In$_5$GaP$_2$Sb$_4$ (space group Pmm2, orthorhombic), neutral Ga$_\text{P}$ (next to 2 Ga and 2 In), 24-atom cell, from the pure elements / SevenNet-0 (machine-learned potential) / formation energy: 0.66 eV
Ag$_2$GaGeTe$_4$ (space group I$\bar{4}$, tetragonal), neutral V$_\text{Ga}$, 32-atom cell, from the pure elements / LDA (remark: doubtful: it includes the strain energy of another functional's geometry) / formation energy: 0.81 eV
Mg4LaGa3 (space group P4/mmm), neutral Ga vacancy (9-fold site), 32-atom cell, from the pure elements / vdW-DF-C09 (remark: doubtful: it includes the strain energy of another functional's geometry) / formation energy: 1.85 eV
Ta$_2$Mo$_2$Se$_5$Te$_3$ (space group P3m1, trigonal), neutral Ta$_\text{i}$, 36-atom cell, from the pure elements / GGA-PBEsol (remark: doubtful: it includes the strain energy of another functional's geometry) / formation energy: 1.50 eV
MgInBi (space group F$\bar{4}$3m, cubic), neutral In$_\text{i}$, 24-atom cell, from the pure elements / HSE06 (remark: doubtful: it includes the strain energy of another functional's geometry) / formation energy: 0.94 eV
Pb$_5$CdSe$_3$Te$_3$ (space group P1, triclinic), neutral Se$_\text{Te}$ (next to 1 Cd and 5 Pb), 24-atom cell, from the pure elements / HSE06 (remark: doubtful: it includes the strain energy of another functional's geometry) / formation energy: -0.33 eV
Ca$_2$Pt$_4$NiGe$_3$ (space group P$\bar{4}$m2, tetragonal), neutral H$_\text{i}$, 30-atom cell, from the pure elements / GGA-PBEsol / formation energy: -0.22 eV
Pt$_4$Pd$_4$Bi (space group I4/mmm, tetragonal), neutral V$_\text{Pd}$, 27-atom cell, from the pure elements / PET-OMAD-S (machine-learned potential) / formation energy: 0.97 eV
SrLa$_2$P$_2$N$_6$ (space group P$\bar{1}$, triclinic), neutral V$_\text{P}$, 33-atom cell, from the pure elements / HSE06 (remark: doubtful: it includes the strain energy of another functional's geometry) / formation energy: 5.42 eV
La2Cu3Ga4Al (space group P-4m2), neutral La-on-Ga antisite (site 1 of 3), 30-atom cell, from the pure elements / r²SCAN+SOC (remark: doubtful) / formation energy: 1.94 eV
YPd4Zn8 (space group C2/m), neutral Y-on-Pd antisite, 26-atom cell, from the pure elements / GGA-PBEsol / formation energy: 1.82 eV
Ge$_4$Si$_3$ (space group Cm, monoclinic), neutral V$_\text{Si}$ (site 4 of 6), 42-atom cell, Ge-rich / HSE06 (remark: doubtful: it includes the strain energy of another functional's geometry) / formation energy: 3.73 eV
HfVBr6 (space group P-31m), neutral Li interstitial, 24-atom cell, from the pure elements / r²SCAN+D3(BJ) / formation energy: -1.39 eV
orthorhombic strontium digermanide, neutral V$_\text{Ge}$ (site 1 of 3), 24-atom cell, Ge-rich / r²SCAN (remark: doubtful: the cells may be in different spin or electronic states, so their differences needn't come from the stated change) / formation energy: 1.45 eV
LaY$_2$In (space group I$\bar{4}$m2, tetragonal), neutral V$_\text{La}$, 36-atom cell, from the pure elements / HSE06 (remark: doubtful: it includes the strain energy of another functional's geometry) / formation energy: 1.29 eV
In5GaP5As (space group Pmm2), neutral P vacancy (site 3 of 5), 24-atom cell, from the pure elements / MACE-MPA-0 (machine-learned potential) / formation energy: 1.98 eV